First-principles data

r2SCAN gives a-H16N17Si67 (density 2.361 g/cm³) (remark: a learned potential made the glass) a static dielectric constant of 13.112.